DFT results

Q: What does r2SCAN+rVV10 give for the band of the Ga-O stretch of OH bonded to Ga (the highest in wavenumber of 3 such; 4 modes per cell) on (010) facet of beta-phase Ga2O3 hydroxylated to 5.8 terminal and 5.8 bridging OH sites per nm² (1.4 nm² supercell) (remark: such values missed their lab check in r2SCAN+rVV10; noisy force constants)?
A: The harmonic vibrational frequency of the band's lowest mode is 647 cm^-1, the maximum harmonic wavenumber among the band's modes is 665 cm^-1, the band position in the harmonic approximation with the electric vector perpendicular to the surface is 664 cm^-1 and the harmonic frequency for in-plane polarization is 655 cm^-1.

Task: estimate the DFT-r2SCAN result for scandium at the Σ5 (310)[001] symmetric tilt grain boundary in fcc copper (replacing Cu at the most compressed boundary site, coverage of one solute atom per 0.81 nm²) (remark: this method missed its lab check).
Answer: solute binding energy relative to a substitutional site in bulk Cu, negative if bound 0.16 eV

Task: estimate the B2GP-PLYP-D3(BJ)//ωB97X-D3(BJ) result for the gas-phase dissociative electron attachment e⁻ + InH2(NMe3) → InH2⁻ + NMe3 (remark: not checked against measurements).
Answer: thermochemical threshold at 0 K -0.49 eV

Q: What does ωB97M-V//ωB97X-D3(BJ) give for the reaction BCl3(g) + SiH4(g) → BCl2SiH3(g) + HCl(g) (remark: not checked against measurements)?
A: The activation enthalpy at 298 K relative to the separated reactants on the singlet surface is 187.6 kJ/mol.

Task: estimate the HSE06-D3(BJ)//r2SCAN+rVV10 result for the reaction O-H* + Hf(NMe2)4 → O-Hf(NMe2)3* + HNMe2 (Hf(NMe2)4 = tetrakis(dimethylamido)hafnium) at a full inhibitor layer of butylphosphonic acid (bound by BuPO3H2 + OH* → PC4H10O3* + H2O; 5.4 per nm²), less one molecule per cell, on a-Al2O3 with a surface OH coverage of 7.2 per nm² (1.11 nm² surface unit cell) (remark: not checked against measurements; from a constrained structure, not a true saddle; one patch of a glass that a learned potential made; the reference layer relaxed to a lower form; the slab has a lower form).
Answer: TS energy relative to separated reactants 5.13 eV and Ea from the adsorbed state 6.00 eV

Q: What does HSE06-D3(BJ)//r2SCAN+rVV10 give for the reaction BH3(g) → BH2* + H* (dissociative adsorption) at the two atoms of one dimer (bare Ge and bare Ge) on biaxially strained (−3.0%) clean Ge(001)-(2×1) (surface cell area 2.41 nm²) (remark: r2SCAN+rVV10 missed its lab check on barriers)?
A: The activation barrier from the adsorbed state is 0.14 eV and the transition state energy with respect to the isolated reactants is -1.28 eV.

Q: What does HSE06-D3(BJ)//r2SCAN+rVV10 give for HfCl4 adsorbed on Si(100) (2×1) reconstructed surface with every dimer atom capped by one Cl (1.18 nm² surface unit cell) (remark: not checked against measurements)?
A: The molecular ΔE_ads (negative for binding) is -0.44 eV.

Q: What does r2SCAN+rVV10 give for the reaction SiH4(g) + Cl* → H* + SiH3Cl(g) (exchange with a surface group; the two bonds swap partners) at a surface Si atom on Cl-covered Si0.5Ge0.5(001)-2×1, strained to the lattice of Si (−2.0%) (2.36 nm² cell) (remark: not checked against measurements; one random arrangement of the alloy)?
A: The activation barrier from the adsorbed state is 1.50 eV, the transition state energy with respect to the isolated reactants is 1.37 eV, the Eb,rev referenced to the adsorbed products is 1.43 eV and the effective energy barrier including the desorption step (largest climb from any state to any later state) is 1.50 eV.

Q: What does RPBE on rescaled r2SCAN geometries give for a suspended (110)-oriented film, 0.89 nm in thickness, of Mo (Im-3m) (4 monolayers)?
A: The density of states at the Fermi level is 0.951 states/(eV atom).

Q: What does r2SCAN + transition-state theory give for oxygen vacancy in amorphous In–Zn–O (In:Zn = 1:2) (structure 7, 156 atoms per cell) (remark: a learned potential made the glass; not checked against measurements)?
A: The log10 D (cm²/s) at 100 °C, q = +2 is -14.5, the log10 D (cm²/s) at 200 °C, q = +2 is -11.7, the log10 D (cm²/s) at 300 °C, q = +2 is -10.0 and the log10 D (cm²/s) at 400 °C, q = +2 is -8.8.

Q: What does r2SCAN + Boltzmann transport with a constant mean free path give for Lu2Pt (Pnma) (r2SCAN structure, axes b < a < c) (remark: this method missed its lab check; the bands' parts of the mean Hall coefficient nearly cancel, so unequal scattering could change even its sign; so anisotropic that a polycrystal's value can lie far from the mean)?
A: The apparent carrier conc. n_Hall at 295 K (from magnitude of avg. RH) is 10.8 ×10²² cm⁻³ and the Hall mobility μH at 295 K per nanometer of mean free path is 0.260 cm2/V·s.

Task: estimate the r2SCAN with semicore states result for an O atom (bonded to 3 In and 1 Zn at 1.96 to 2.20 Å) in amorphous In-Ga-Zn oxide (In:Ga:Zn = 5:1:3) (defect-free, quenched sample 1) (remark: such values missed their lab check; a learned potential made the glass).
Answer: ¹⁷O QCC (C_Q) 1.28 MHz

Task: estimate the r2SCAN+rVV10 + spin-orbit coupling result for substitutional Cl on the Se site of freestanding single-layer Janus MoSSe (2H phase) (remark: such values missed their lab check).
Answer: E(1+/0) - E_VBM 0.99 eV, E_CBM - E(1+/0) 0.61 eV, charge-state transition energy E(+1/0) on the absolute vacuum scale -4.83 eV, E(0/1−) - E_VBM 1.82 eV, E_CBM - E(0/1−) -0.23 eV and charge-state transition energy E(0/-1) on the absolute vacuum scale -3.99 eV

Q: What does DFT-r2SCAN give for MoSi2 (C11b), (321) twin boundary (remark: not checked against measurements)?
A: The separation work is 3.18 J m⁻².

Q: What does DFT-r2SCAN give for w-GaN:La with La at 16.7% of cation sites ((0001) epitaxial film, +1% biaxial strain, alloy modeled by one Ga40La8N48 SQS) (remark: not checked against measurements)?
A: The ε⊥(0) relative to c at fixed strain is 13.13 and the κ33 (static, fixed strain) is 14.73.

Task: estimate the r2SCAN+rVV10 result for layered hexagonal (held flat) Al0.75Sc0.25N with Ga on 8.33% of the cation sites (clamped to the wurtzite phase's (0001) plane at -3% biaxial strain, one quasi-random Al32Sc12Ga4N48 cell).
Answer: average effective coordination number of Al 3.1, mean Al bond length 1.771 Å, average effective coordination number of Ga 3.0, mean Ga bond length 1.793 Å, average effective coordination number of Sc 3.9 and mean Sc bond length 1.981 Å